Calculated properties

H4SnNCl3 (R3) by r2SCAN → calculated minimum vertical band gap 2.510 eV